Computed values

According to HSE06, a (001)-oriented WPt₈ surface (No. 139) (7.8 Å thick layer) has a density of states within about 0.2 eV of the Fermi energy of 0.817 states/eV per atom.
According to GGA-PBEsol, a (001) film of CoNi₂Al₂ (ca. 7 Å thick, in the ordered crystal's own setting, outermost Ni sites occupied by Pt) has a density of states within about 0.2 eV of the Fermi energy of 0.388 states/eV per atom.
At the GGA-PBEsol level, a (110)-oriented Sr₃Cu₂In₄ surface (No. 12) (4.3 Å thick layer) shows a density of states within about 0.2 eV of the Fermi energy of 0.485 states/eV per atom.
According to LDA, a (101)-oriented Ti₅Se₄ surface (No. 87) (12.9 Å thick layer) has a density of states within about 0.2 eV of the Fermi energy of 0.960 states/eV per atom.